DFT-r2SCAN run on RhNi3Y2 in R-3m, No. 166 finished: elastic constant (C11) = 202 GPa, elastic constant (C12) = 113 GPa, elastic constant (C13) = 101 GPa, elastic constant (C33) = 207 GPa, elastic constant (C44) = 48.3 GPa, elastic constant (C14) = 11.9 GPa
DFT-r2SCAN run on Cr6BC3 in Amm2, No. 38 finished: elastic constant (C11) = 373 GPa, elastic constant (C12) = 90.7 GPa, elastic constant (C13) = 139 GPa, elastic constant (C22) = 480 GPa, elastic constant (C23) = 104 GPa, elastic constant (C33) = 400 GPa
DFT-r2SCAN run on Zn2Y2Ca in Cmcm, No. 63 finished: elastic constant (C44) = 25.6 GPa, elastic constant (C55) = 36.7 GPa, elastic constant (C66) = 39.2 GPa
DFT-r2SCAN run on Ir3Sr2O8 in C2/m, No. 12 finished: elastic constant (C46) = 0.7 GPa
DFT-r2SCAN run on Cu4Nd3Ge4 in Immm, No. 71 finished: elastic constant (C11) = 187 GPa, elastic constant (C12) = 70.9 GPa, elastic constant (C13) = 54.0 GPa, elastic constant (C22) = 166 GPa, elastic constant (C23) = 41.9 GPa, elastic constant (C33) = 197 GPa
DFT-r2SCAN run on Ga2AgSrSi in Imm2, No. 44 finished: elastic constant (C11) = 114 GPa, elastic constant (C12) = 39.9 GPa, elastic constant (C13) = 45.2 GPa, elastic constant (C22) = 110 GPa, elastic constant (C23) = 35.8 GPa, elastic constant (C33) = 133 GPa
r2SCAN+rVV10 run on bismuth selenide in P2_1/m, No. 11 finished: elastic constant (C46) = 7.8 GPa
r2SCAN+U run on CrSn(PO4)2 in P21/m finished: elastic constant (C44) = 39.8 GPa, elastic constant (C55) = 41.1 GPa, elastic constant (C66) = 19.5 GPa, elastic constant (C15) = -2.3 GPa, elastic constant (C25) = -1.9 GPa, elastic constant (C35) = 17.9 GPa